When Cd1 Se1 Te3 Zn3 (P3m1, trigonal) (under 3 GPa pressure) is calculated with GGA-PBEsol (remark: doubtful: the gap is so narrow that the bands may be inverted), the orientationally averaged effective hole mass (harmonic average) is 0.213 m_0.